First-principles data

Task: estimate the PBEsol ΔSCF on r²SCAN+rVV10 geometries result for a surface Ni atom (bonded to 4 Si, and to Si of the adsorbate; level with the adsorbate-free surface's top heavy atom) beside reacted Si2H6 (split into H4Si2 (on Ni) and 2 × H (on Si)) on clean NiSi(010) slab (Miller indices referred to the Pnma cell with b shortest) (adsorbed at an areal density of 0.89/nm²) (remark: its lab check passed, but had no case like this; the thin slab distorts; the surface is metastable, as it has a lower form; its calibration, in a metal, may not carry over; other products may be lower).
Answer: Ni 2p3/2 BE (vs. E_F, one-point calibration to experiment) 853.28 eV

Q: What does r²SCAN ΔSCF on r²SCAN+rVV10 geometries give for a surface Ni atom (bonded to 6 Al and 3 Ni, and to Mo of the adsorbate; 0.3 Å below the adsorbate-free surface's top heavy atom) beside intact adsorbed MoF6 on clean (110) surface of NiAl (adsorbed at an areal density of 1.08/nm²) (remark: its lab check passed, but had no case like this; partly dissociated, with a bond stretched by over 18%)?
A: The Ni 2p3/2 BE (vs. E_F, one-point calibration to experiment) is 852.91 eV, the Ni 2p3/2 binding energy shift relative to the substrate peak is 0.03 eV, the initial-state part of BE(Ni 2p3/2) − BE(substrate Ni 2p3/2) is 0.03 eV and the core-hole screening contribution to the Ni 2p3/2 BE shift relative to the substrate signal is 0.00 eV.